DFT results

When the band of the antisymmetric Si-N stretch of NH bonded to two Si (one mode per cell) at the reacting site after the step N-H* + Si(nPr)(OMe)3 → N-Si(nPr)(OMe)2* + MeOH on β-Si3N4(0001) with 6.0 NH2 and 6.0 NH per nm² (1.5 nm² cell) is calculated with r2SCAN+rVV10 (remark: not checked against measurements; the product may have lower forms), the infrared intensity (per cell, field normal to the surface) is 91 km/mol.

When one impact of a neutral 25 eV Kr atom on O/Mo(110) (2×1), θ = 0.5 ML, threefold-hollow adsorption (incident along the normal, on a line that passes 0.97 Å from Mo 0.1 Å below the top and 1.70 Å from Mo at the top, slab at 0 K, depths below the host's highest atom, negative above it) is calculated with r2SCAN molecular dynamics (remark: one trajectory, not a mean), the gain in potential energy (at 1.3 fs) is -0.05 eV, the gain in potential energy (at 9.8 fs) is -0.05 eV, the gain in potential energy (at 18.4 fs) is 0.20 eV, the gain in potential energy (at 27.1 fs) is 1.42 eV, the gain in potential energy (at 36.3 fs) is 7.85 eV and the gain in potential energy (at 40.7 fs) is 12.43 eV.

When the reaction Rh(MeCp)(chd)* → Rh(cyclo[C(CH2)CHCHCHCH])(chd)* + H* on Rh(211) (chd: 1,3-cyclohexadiene) is calculated with RPBE//rev-vdW-DF2 (remark: an adsorbate's ring lies on the surface, and has nearly left its metal), the activation barrier from the adsorbed reactant is 0.59 eV.

We ran r2SCAN with semicore states on an O atom (bonded to 3 In at 2.07 to 2.09 Å) in amorphous In-Ga oxide (In:Ga = 1:5) (defect-free, quenched sample 3) (remark: such values missed their lab check; a learned potential made the glass) and found that its quadrupole coupling C_Q of ¹⁷O is 4.35 MHz.

We ran rev-vdW-DF2//r2SCAN+rVV10 on SiH₃(NiPr₂) on the pristine bixbyite In₂O₃ (111) surface (adsorbed without dissociation, 0.56/nm²) (remark: not checked against measurements; at best metastable, as a reacted form is lower in r2SCAN+rVV10) and found that its adsorption energy (negative if bound) is -0.84 eV.

We ran DFT-r2SCAN on monoclinic (P21/c) Hf0.5Zr0.5O2 with Al on 6.25% of the cation sites and Cl on 3.12% of the anion sites (stress-free, one quasi-random Hf15Zr15Al2O62Cl2 cell) (remark: not checked against measurements) and found that its energy relative to the polar Pca21 phase is -49.6 meV per formula unit.

When an O atom (bonded to 3 In; 3.10 Å from the defect) at an O vacancy holding one H (charge -1; as H on metal; the missing O was bonded to 2 In and 2 Ga; nearest metals Ga at 1.7 Å, Ga at 1.9 Å, In at 2.9 Å, In at 3.4 Å and In at 3.4 Å) in amorphous multicomponent oxide with In, Ga and Zn cations in a mole ratio of 3:2:1 is calculated with HSE06 on r2SCAN geometries (remark: such values missed their lab check; a learned potential made the glass; it may ionize in a larger cell; metals trap two of the electrons, and in HSE06 such forms are almost never as stable as charge +1; includes a lasting rearrangement of the glass), the quadrupole coupling C_Q of ¹⁷O is 4.91 MHz.

When vanadium replacing carbon at the intrinsic stacking fault on the (111) plane in carbon [Fd3̄m, no. 227] (net charge +1, measured from its energy on the bulk site) is calculated with r2SCAN (VASP) (remark: not checked against measurements; a lower structure may be missing), the site energy (0.3 Å from the fault's middle, in hexagonal stacking) is -0.481 eV, the site energy (1.8 Å from the fault's middle, in hexagonal stacking) is 0.148 eV, the site energy (2.3 Å from the fault's middle, in cubic stacking) is -0.477 eV, the site energy (3.9 Å from the fault's middle, in cubic stacking) is 0.107 eV and the site energy (10.1 Å from the fault's middle, in cubic stacking) is 0.000 eV.

When a Ga atom (bonded to 4 O at 1.80 to 1.84 Å) in amorphous multicomponent oxide with In, Ga and Zn cations in a mole ratio of 1:4:1 (no defects, quench #4) is calculated with LAK on r2SCAN geometries (remark: such values missed their lab check; a learned potential made the glass), the quadrupole coupling C_Q of ⁷¹Ga is 12.2 MHz.

When an ordered monolayer of the thiol C8H18S (R-SH → RS* + H*, R = octyl, H* on a surface anion) on unpassivated (0001) face of hexagonal La₂O₃ (coverage 4.99 molecules nm⁻², 2 per surface cell) is calculated with rev-vdW-DF2 (remark: not checked against measurements; includes a rearrangement of the surface), the reaction energy per molecule (from the uncoated surface and the gas, negative if favourable) is -1.41 eV and the reaction energy per area (from the uncoated surface and the gas, negative if favourable) is -7.0 eV/nm².

We ran harmonic transition-state theory on RPBE//rev-vdW-DF2 on the reaction WOF4* + Si* → WOF3* + SiF* on Si-terminated tetragonal WSi2(112) precovered with 14.5 Si per nm² (1.24 nm² cell) (remark: an adsorbed state may be short-lived; the surface itself rearranges; the layer rearranges into a higher form than its reference, and a lower one may exist; the search may have missed a lower arrangement of the layer; may be too fast, as any rise to the separated fragments isn't counted) and found that its log10 of the forward rate constant in s⁻¹ (200 °C, per site at unit coverages) is 2.8, its log10 of the forward rate constant in s⁻¹ (300 °C, per site at unit coverages) is 4.5 and its log10 of the forward rate constant in s⁻¹ (400 °C, per site at unit coverages) is 5.8.

When Ni on Si's site near the interface of pseudomorphic Si0.75Ge0.25 on Si(001) (2.1 Å into the Si0.75Ge0.25 from interface 1, at a site bonded to 4 Si) is calculated with DFT-HSE06 (remark: one site in one model; this method missed its lab check), the isotropic Ni-61 hyperfine coupling of the atom with the most spin (charge state -2) is 18.2 MHz.

We ran r2SCAN+rVV10 on the reaction O-AlMeCl* + H → O-AlMe* + HCl (ligand's removal by a hydrogen atom; following O-H* + AlMe2Cl → O-AlMeCl* + CH4; the grafted Al is bonded to one O and one OH of the surface) on α-cristobalite SiO₂(101) at a hydroxyl coverage of 4.9 nm⁻² (one OH per silanol Si) (in-plane supercell area of 1.63 nm²) (remark: not checked against measurements) and found that its activation barrier (from the adsorbed state) is 1.07 eV, its transition-state energy (relative to the separated reactants) is 0.98 eV, its reverse barrier (from the adsorbed products) is 0.26 eV and its overall barrier (largest rise from any state to a later one, desorption included) is 1.12 eV.

When sodium substituting for magnesium adjacent to sodium substituting for magnesium (NaMg–NaMg) in magnesium oxide (lowest-energy structure taken separately for each charge) is calculated with DD-r2SCAN (remark: not checked against measurements), the transition level above valence band (0/-1) is 1.58 eV, the pressure coefficient of the transition level's height above the valence band (0/-1) is -2 meV/GPa and the pressure coefficient of the transition level's depth below the conduction band (0/-1) is 67 meV/GPa.

We ran r2SCAN-D4//ωB97X-D3(BJ) on the gas-phase dissociative ionization e⁻ + MnCp(CO)(NH3) → MnCp(CO)⁺ + NH3 + 2 e⁻ (remark: not checked against measurements; a ground state's spin is unsure) and found that its thermochemical threshold energy at 0 K is 7.24 eV.

We ran DFT (LDA) on a single CuInP₂S₆-type layer of AgLaP₂Se₆ (antipolar configuration, cell rows with alternating polarization, in-plane lattice fixed to the polar form) (remark: not checked against measurements) and found that its energy relative to the polar form is 7.6 meV per 10-atom cell.

We ran r2SCAN-D4//ωB97X-D3(BJ) on the product complex of the gas-phase ligand exchange NbBr5 + Al(N(CH3)2)3 → Nb(N(CH3)2)Br4 + Al(N(CH3)2)2Br (singlet) (remark: not checked against measurements) and found that its enthalpy at 298 K relative to the separated reactants is -139.7 kJ/mol.

When Cd on Al's site in Ti2AlN [P63/mmc] is calculated with RPBE on r2SCAN geometries (remark: not checked against measurements), the solution energy (against bulk Cd and bulk Al) is 0.99 eV.

When Al on Si's site next to interstitial H in 3C-SiC [F-43m] (3C polytype, charge 0, Cs symmetry, local vibrational mode: the 3rd highest of 3, a bend or wag of H across its bond to C, in a phonon gap) is calculated with DFT-r2SCAN, the share of the mode's kinetic energy (on the defect's H) is 0.55, the share of the mode's kinetic energy (on a C 1.10 Å from the defect's H) is 0.03 and the angle of the motion from a ⟨110⟩ direction (for the defect's H) is 0 degrees.

We ran HISS on an interstitial H atom near the interface of a SiO₂ layer on Si(111) (distance 5.3 Å into a-SiO₂ from interface 2, bonding: 1 O (charge +1), 1 Si (charge -1), EF = VBM of Si, referenced to H₂ molecules) (remark: one site in one model; its depth differs with its charge; not checked against measurements) and found that its formation energy (charge +1) is 0.74 eV.

When an As atom (bonded to 3 Ga at 2.43 to 2.44 Å and 1 Al at 2.44 Å; 2.8 Å from the defect's centre; 5.0 Å into the Al0.25Ga0.75As from the interface) at interstitial H (charge -1; 4.8 Å into the Al0.25Ga0.75As from the interface) in a stack of Al₀.₂₅Ga₀.₇₅As grown pseudomorphically on GaAs(001) is calculated with r2SCAN ΔSCF on HSE06 geometries (remark: atoms' shifts narrowly missed their lab check; one small model of the interface; the alloy is an ordered stand-in; includes this model's interface dipole), the core-level As 3d binding-energy shift (relative to the mean line inside the GaAs without the defect) is -0.48 eV.

When titanium substituting for zinc (TiZn) in zinc-blende ZnS (overall spin moment 1 μB when the defect charge is +1, 2 μB when it is 0) is calculated with DFT-HSE06, the mass-weighted displacement ΔQ between the charge states (+1/0) is 1.65 amu^½ Å and the largest displacement of an atom between the charge states (+1/0) is 0.08 Å.

We ran DFT-r2SCAN on gold diffusion by exchange with a vacancy in AlSc [Pm3̄m, no. 221] (occupying the Sc lattice site, associated with a missing Sc atom) and found that its Bader charge of Au (in the lowest state) is -2.35 e, its magnetic moment of Au (in the lowest state) is 0 μB, its relaxation volume (in the lowest state) is -15.2 Å³, its shortest Au-Al distance (in the lowest state) is 2.72 Å and its shortest Au-Sc distance (in the lowest state) is 3.28 Å.

When gas-phase ligand exchange between TiH₂Cl₂ and AlH₃ to form TiH₃Cl and AlH₂Cl is calculated with ωB97X-D3(BJ), the reaction entropy at 298 K and 1 bar is 8.3 J/(mol K) and the zero-point contribution to the reaction enthalpy is -0.1 kJ/mol.